First-principles data

Formula & Symmetry & Functional & Formation enthalpy [eV/atom] \\
\hline
Zr₂Ir₃Si₅ & Ibam & r2SCAN meta-GGA & -0.9 \\